Calculated properties

Task: estimate the harmonic transition-state theory on optB88-vdW//rev-vdW-DF2 result for the decomposition of surface-bound O$_{3}$ to surface-bound O$_{2}$ and O on Ru(10$\bar{1}$5) already carrying 8.9 O adatoms per nm² (1.35 nm² cell) (remark: the same calculation in rev-vdW-DF2 missed its lab check on clean surfaces' barriers; the layer rearranges into a higher form than its reference, and a lower one may exist; the search may have missed a lower arrangement of the layer; the barrier may be far too high, as the top wasn't joined to the reactant; any barrier to entering the layer is left out; no saddle, as the path falls straight to the products).
Answer: log10 of the reaction probability per collision from the gas (300 °C, if the layer doesn't block it) 0.0

Task: estimate the harmonic transition-state theory on r2SCAN+rVV10//rev-vdW-DF2 result for the reaction H2O2* → 2 OH* on Mo(110) precovered with 2.3 (EtCp) per nm² (1.75 nm² cell) (remark: the same calculation in rev-vdW-DF2 missed its lab check on clean surfaces' barriers; any barrier to entering the layer is left out; no saddle, as the path falls straight to the products).
Answer: log10 of the reaction probability per collision from the gas (300 °C, if the layer doesn't block it) 0.0

Task: estimate the harmonic transition-state theory on RPBE//rev-vdW-DF2 result for the reaction Rh(acac)(cod)* → Rh(acac)* + cod* on Rh(211) precovered with 5.6 CH3 per nm² (1.78 nm² cell, acac: acetylacetonate, cod: 1,5-cyclooctadiene) (remark: the layer rearranges into a higher form than its reference, and a lower one may exist; a lower path may have been missed; DFT didn't follow the whole path; may be too fast, as any rise to the separated fragments isn't counted).
Answer: log10 of the reaction probability per collision from the gas (300 °C, if the layer doesn't block it) -65.0

Task: estimate the harmonic transition-state theory on rev-vdW-DF2 result for the reaction Ir(C2H4)2(Cp)* → Ir(cyclo[CCHCHCHCH])(C2H4)2* + H* on Ir(111) precovered with 3.7 NH per nm² (1.61 nm² cell) (remark: this method missed its lab check on clean surfaces' barriers; the layer has a lower arrangement that the search missed; the layer rearranges into a lower form than its reference; the search may have missed a lower arrangement of the layer; any barrier to entering the layer is left out; may be too fast, as any rise to the separated fragments isn't counted).
Answer: log10 of the reaction probability per collision from the gas (300 °C, if the layer doesn't block it) -0.1